We ran MACE-MPA-0 (machine-learned potential) on RbAlBiH in P3m1 and found that its Voigt–Reuss–Hill shear modulus is 9.49 GPa, its Hill Young's modulus E<sub>H</sub> is 24.70 GPa, its single-crystal elastic constant C11 is 41.43 GPa, its single-crystal elastic constant C12 is 15.90 GPa, its single-crystal elastic constant C13 is 13.10 GPa and its single-crystal elastic constant C33 is 26.11 GPa.
When Hf<sub>4</sub>VCN<sub>4</sub> in I4mm is calculated with MACE-MPA-0 (machine-learned potential), the Voigt–Reuss–Hill shear modulus is 138.4 GPa, the Hill Young's modulus E<sub>H</sub> is 354.4 GPa, the single-crystal elastic constant C11 is 468.8 GPa, the single-crystal elastic constant C12 is 167.3 GPa, the single-crystal elastic constant C13 is 163.8 GPa and the single-crystal elastic constant C33 is 494.5 GPa.
When BeHg<sub>2</sub>ZnTe<sub>4</sub> in R3m is calculated with GGA-PBEsol, the Voigt–Reuss–Hill shear modulus is 18.10 GPa, the Hill Young's modulus E<sub>H</sub> is 48.06 GPa, the single-crystal elastic constant C11 is 69.55 GPa, the single-crystal elastic constant C12 is 31.94 GPa, the single-crystal elastic constant C13 is 31.67 GPa and the single-crystal elastic constant C33 is 91.25 GPa.
When Zn<sub>2</sub>HfGeO<sub>6</sub> in R3 is calculated with SevenNet-0 (machine-learned potential), the Voigt–Reuss–Hill shear modulus is 66.38 GPa, the Hill Young's modulus E<sub>H</sub> is 177.3 GPa, the single-crystal elastic constant C11 is 291.0 GPa, the single-crystal elastic constant C12 is 165.4 GPa, the single-crystal elastic constant C13 is 118.7 GPa and the single-crystal elastic constant C33 is 248.1 GPa.
We ran MACE-MPA-0 (machine-learned potential) on BaPbO2 in P4/mmm and found that its Voigt–Reuss–Hill shear modulus is 34.63 GPa, its Hill Young's modulus E<sub>H</sub> is 90.41 GPa, its single-crystal elastic constant C11 is 118.3 GPa, its single-crystal elastic constant C12 is 59.10 GPa, its single-crystal elastic constant C13 is 49.54 GPa and its single-crystal elastic constant C33 is 145.1 GPa.
When VAu<sub>5</sub>As in P4/mmm is calculated with GGA-PBEsol (remark: not the ground state), the Voigt–Reuss–Hill shear modulus is 29.47 GPa, the Hill Young's modulus E<sub>H</sub> is 82.27 GPa, the single-crystal elastic constant C11 is 160.9 GPa, the single-crystal elastic constant C12 is 115.0 GPa, the single-crystal elastic constant C13 is 119.5 GPa and the single-crystal elastic constant C33 is 155.5 GPa.
We ran MACE-MPA-0 (machine-learned potential) on Na5CuAs2 in R-3m and found that its Voigt–Reuss–Hill shear modulus is 10.30 GPa, its Hill Young's modulus E<sub>H</sub> is 27.72 GPa, its single-crystal elastic constant C11 is 55.60 GPa, its single-crystal elastic constant C12 is 23.82 GPa, its single-crystal elastic constant C13 is 10.25 GPa and its single-crystal elastic constant C33 is 68.96 GPa.
We ran EAM (force field) on Ti<sub>2</sub>TaMo<sub>5</sub> in P4<sub>2</sub>/mmc and found that its Voigt–Reuss–Hill shear modulus is 94.71 GPa, its Hill Young's modulus E<sub>H</sub> is 246.8 GPa, its ω<sub>max</sub>(Γ) of the simulation cell is 298.3 cm⁻¹, its energy per atom referenced to the I4/mmm atomic arrangement is -8.567 meV per atom, its ν<sub>H</sub> is 0.303 and its polycrystalline P-wave velocity is 5.887 km/s.
We ran PET-OMat-S (machine-learned potential) on Sr<sub>3</sub>NbN<sub>3</sub> in Cmcm and found that its Voigt–Reuss–Hill shear modulus is 36.64 GPa, its Hill Young's modulus E<sub>H</sub> is 93.16 GPa, its ν<sub>H</sub> is 0.271, its polycrystalline P-wave velocity is 5.023 km/s, its shear sound speed (polycrystalline) is 2.815 km/s and its Debye temperature (elastic) is 341.3 K.
We ran MACE-MPA-0 (machine-learned potential) on Bi6In2N in Fm-3m and found that its Voigt–Reuss–Hill shear modulus is 4.50 GPa, its Hill Young's modulus E<sub>H</sub> is 13.15 GPa, its single-crystal elastic constant C11 is 62.17 GPa, its single-crystal elastic constant C12 is 54.64 GPa, its single-crystal elastic constant C44 is 5.07 GPa and its ν<sub>H</sub> is 0.462.
We ran PET-OMat-S (machine-learned potential) on Nd<sub>2</sub>MnReGa<sub>2</sub> in P-4m2 and found that its Voigt–Reuss–Hill shear modulus is 21.86 GPa, its Hill Young's modulus E<sub>H</sub> is 59.34 GPa, its single-crystal elastic constant C11 is 107.8 GPa, its single-crystal elastic constant C12 is 46.68 GPa, its single-crystal elastic constant C13 is 56.87 GPa and its single-crystal elastic constant C33 is 88.56 GPa.
We ran Stillinger-Weber (force field) on Hg<sub>5</sub>Zn<sub>2</sub>Se<sub>3</sub>Te<sub>4</sub> in R3m and found that its Voigt–Reuss–Hill shear modulus is 17.62 GPa, its Hill Young's modulus E<sub>H</sub> is 47.20 GPa, its single-crystal elastic constant C11 is 74.13 GPa, its single-crystal elastic constant C12 is 37.22 GPa, its single-crystal elastic constant C13 is 34.96 GPa and its single-crystal elastic constant C33 is 77.96 GPa.
When ZrNbPd<sub>2</sub>Si<sub>4</sub> in Pm is calculated with PET-OMAD-S (machine-learned potential), the Voigt–Reuss–Hill shear modulus is 43.67 GPa, the Hill Young's modulus E<sub>H</sub> is 119.6 GPa, the ν<sub>H</sub> is 0.369, the polycrystalline P-wave velocity is 5.525 km/s, the shear sound speed (polycrystalline) is 2.518 km/s and the Debye temperature (elastic) is 340.0 K.
We ran r²SCAN on AgHg<sub>2</sub>GaS<sub>4</sub> in I-42m and found that its Voigt–Reuss–Hill shear modulus is 17.11 GPa, its Hill Young's modulus E<sub>H</sub> is 47.07 GPa, its single-crystal elastic constant C11 is 77.97 GPa, its single-crystal elastic constant C12 is 56.92 GPa and its single-crystal elastic constant C13 is 55.99 GPa.
We ran SevenNet-0 (machine-learned potential) on Ti<sub>3</sub>Ru<sub>3</sub>GeSi<sub>2</sub> in P-62m and found that its Voigt–Reuss–Hill shear modulus is 22.86 GPa, its Hill Young's modulus E<sub>H</sub> is 65.47 GPa, its single-crystal elastic constant C11 is 251.9 GPa, its single-crystal elastic constant C12 is 176.1 GPa, its single-crystal elastic constant C13 is 178.5 GPa and its single-crystal elastic constant C33 is 158.1 GPa.
When Sc<sub>2</sub>SeTe<sub>2</sub> in R-3m is calculated with r2SCAN+rVV10, the Voigt–Reuss–Hill shear modulus is 21.79 GPa, the Hill Young's modulus E<sub>H</sub> is 53.47 GPa, the single-crystal elastic constant C11 is 88.34 GPa, the single-crystal elastic constant C12 is 20.96 GPa and the single-crystal elastic constant C13 is 12.38 GPa.
When Ba<sub>2</sub>PbS<sub>3</sub> in P-3m1 is calculated with r²SCAN, the Voigt–Reuss–Hill shear modulus is 26.28 GPa, the Hill Young's modulus E<sub>H</sub> is 66.84 GPa, the single-crystal elastic constant C11 is 81.43 GPa, the single-crystal elastic constant C12 is 27.46 GPa and the single-crystal elastic constant C13 is 37.11 GPa.
We ran PET-OMAD-S (machine-learned potential) on Hf<sub>2</sub>ScN in R3m and found that its Voigt–Reuss–Hill shear modulus is 60.05 GPa, its Hill Young's modulus E<sub>H</sub> is 153.2 GPa, its single-crystal elastic constant C11 is 213.1 GPa, its single-crystal elastic constant C12 is 77.72 GPa, its single-crystal elastic constant C13 is 57.81 GPa and its single-crystal elastic constant C33 is 212.2 GPa.
We ran rev-vdW-DF2 on SrClI in C2/m and found that its Voigt–Reuss–Hill shear modulus is 8.28 GPa, its Hill Young's modulus E<sub>H</sub> is 22.02 GPa and its ν<sub>H</sub> is 0.330.
We ran PET-OMat-S (machine-learned potential) on Cr13Sn3 in Pm-3m and found that its Voigt–Reuss–Hill shear modulus is 73.54 GPa, its Hill Young's modulus E<sub>H</sub> is 180.4 GPa, its single-crystal elastic constant C11 is 196.6 GPa, its single-crystal elastic constant C12 is 66.65 GPa, its single-crystal elastic constant C44 is 79.90 GPa and its ν<sub>H</sub> is 0.227.
When Pd<sub>2</sub>NiPtGe<sub>2</sub> in P-4m2 is calculated with MACE-MPA-0 (machine-learned potential), the Voigt–Reuss–Hill shear modulus is 33.60 GPa, the Hill Young's modulus E<sub>H</sub> is 94.35 GPa, the single-crystal elastic constant C11 is 184.5 GPa, the single-crystal elastic constant C12 is 158.1 GPa, the single-crystal elastic constant C13 is 132.5 GPa and the single-crystal elastic constant C33 is 270.3 GPa.
When Ag2Se in Cmcm is calculated with GGA-PBEsol, the Voigt–Reuss–Hill shear modulus is 9.56 GPa, the Hill Young's modulus E<sub>H</sub> is 25.80 GPa, the ν<sub>H</sub> is 0.349, the polycrystalline P-wave velocity is 2.338 km/s and the shear sound speed (polycrystalline) is 1.126 km/s.
We ran PET-OMat-S (machine-learned potential) on Ca<sub>2</sub>MgMoO<sub>6</sub> in C2/m and found that its Voigt–Reuss–Hill shear modulus is 72.12 GPa, its Hill Young's modulus E<sub>H</sub> is 182.8 GPa, its ν<sub>H</sub> is 0.267, its polycrystalline P-wave velocity is 7.415 km/s, its shear sound speed (polycrystalline) is 4.181 km/s and its Debye temperature (elastic) is 606.0 K.
When CaTlInPbI<sub>6</sub> in R3 is calculated with PET-OMat-S (machine-learned potential), the Voigt–Reuss–Hill shear modulus is 3.96 GPa, the Hill Young's modulus E<sub>H</sub> is 10.90 GPa, the single-crystal elastic constant C11 is 20.00 GPa, the single-crystal elastic constant C12 is 15.24 GPa, the single-crystal elastic constant C13 is 11.76 GPa and the single-crystal elastic constant C33 is 17.28 GPa.
We ran PET-OMat-S (machine-learned potential) on AsSbSTe<sub>2</sub> in Cm (remark: doubtful: it relaxed to a cell whose proportions differ from the given one's by over 8%) and found that its Voigt–Reuss–Hill shear modulus is 6.80 GPa, its Hill Young's modulus E<sub>H</sub> is 17.89 GPa, its ν<sub>H</sub> is 0.316, its polycrystalline P-wave velocity is 2.170 km/s, its shear sound speed (polycrystalline) is 1.125 km/s and its Debye temperature (elastic) is 120.8 K.
When Na<sub>3</sub>CrI<sub>6</sub> in P-31c is calculated with PET-OMat-S (machine-learned potential), the Voigt–Reuss–Hill shear modulus is 4.77 GPa, the Hill Young's modulus E<sub>H</sub> is 12.66 GPa, the single-crystal elastic constant C11 is 19.16 GPa, the single-crystal elastic constant C12 is 10.36 GPa, the single-crystal elastic constant C13 is 8.41 GPa and the single-crystal elastic constant C33 is 18.38 GPa.
We ran LDA on BiO2 in C2/c and found that its Voigt–Reuss–Hill shear modulus is 53.73 GPa, its Hill Young's modulus E<sub>H</sub> is 140.9 GPa, its ν<sub>H</sub> is 0.311, its polycrystalline P-wave velocity is 4.537 km/s and its shear sound speed (polycrystalline) is 2.374 km/s.
When ZrNb<sub>2</sub>AlC<sub>2</sub> in P6<sub>3</sub>/mmc is calculated with PET-OMAD-S (machine-learned potential), the Voigt–Reuss–Hill shear modulus is 113.2 GPa, the Hill Young's modulus E<sub>H</sub> is 278.0 GPa, the single-crystal elastic constant C11 is 305.5 GPa, the single-crystal elastic constant C12 is 90.02 GPa, the single-crystal elastic constant C13 is 112.3 GPa and the single-crystal elastic constant C33 is 289.9 GPa.
We ran PET-MAD-S 1.6 (machine-learned potential) on ZrNbHg<sub>6</sub> in Amm2 and found that its Voigt–Reuss–Hill shear modulus is 18.10 GPa, its Hill Young's modulus E<sub>H</sub> is 50.91 GPa, its ν<sub>H</sub> is 0.407, its polycrystalline P-wave velocity is 2.879 km/s, its shear sound speed (polycrystalline) is 1.141 km/s and its Debye temperature (elastic) is 140.1 K.
When MnCoPd<sub>2</sub> in C2/m is calculated with PET-OMat-S (machine-learned potential), the Voigt–Reuss–Hill shear modulus is 58.98 GPa, the Hill Young's modulus E<sub>H</sub> is 155.0 GPa, the ν<sub>H</sub> is 0.314, the polycrystalline P-wave velocity is 4.750 km/s, the shear sound speed (polycrystalline) is 2.472 km/s and the Debye temperature (elastic) is 341.3 K.
When Co<sub>2</sub>IrAl<sub>4</sub> in R-3m (at the lattice parameters of Co<sub>2</sub>NiAl<sub>4</sub>) is calculated with MACE-MPA-0 (machine-learned potential), the Voigt–Reuss–Hill shear modulus is 109.3 GPa, the Hill Young's modulus E<sub>H</sub> is 280.6 GPa, the single-crystal elastic constant C11 is 377.5 GPa, the single-crystal elastic constant C12 is 145.4 GPa, the single-crystal elastic constant C13 is 134.9 GPa and the single-crystal elastic constant C33 is 361.2 GPa.
We ran SevenNet-l3i5 (machine-learned potential) on Au5In in P-62m and found that its Voigt–Reuss–Hill shear modulus is 7.91 GPa, its Hill Young's modulus E<sub>H</sub> is 23.20 GPa, its single-crystal elastic constant C11 is 158.8 GPa, its single-crystal elastic constant C12 is 132.6 GPa, its single-crystal elastic constant C13 is 105.2 GPa and its single-crystal elastic constant C33 is 105.1 GPa.